CoAl (cobalt monoaluminide) [Pm-3m, no. 221], free-standing (110) nanofilm (thickness 0.8 nm), 4 atomic layers, with 8.9 O atoms/nm² adsorbed in an ordered layer on the top face | r2SCAN on rescaled PBEsol geometries (remark: not checked against measurements) | energy of adsorption per oxygen atom from 1/2 O2, negative when bound, neglecting zero-point vibrations -3.53 eV
amorphous SiO2 with a surface Si-CH3 density of 4.1 nm⁻², Cl atom (in Cl3Si; bonded to Si; one of 3 alike) of reacted SiCl4 (split into Cl3Si (on O) and Cl (on Si)), coverage 0.69 per nm² | PBEsol ΔSCF on r2SCAN+rVV10 geometries (remark: its lab check passed, but had no case like this; one small patch, and a learned potential made the glass; other products may be lower) | BE(Cl 2p3/2) relative to E_vac of the surface prior to adsorption (single-line experimental calibration) 205.29 eV
Heusler ScPd2In [Fm-3m], r2SCAN structure | LAK + Boltzmann transport with a constant relaxation time (remark: the same calculation in r2SCAN missed its lab check on Hall coefficients for a constant mean free path; the lattice has imaginary phonons at 295 K in one or more functionals) | initial slope dρ_H/dB of the ordinary Hall resistivity at 295 K (negative if electron-like) 0.324 ×10⁻¹⁰ m³/C
gas-phase dissociative electron attachment e⁻ + TiCl3(NHtBu) → TiCl3⁻ + NHtBu | ωB97M-V//ωB97X-D3(BJ) (remark: not checked against measurements) | 0 K thermochemical limit for the reaction 0.98 eV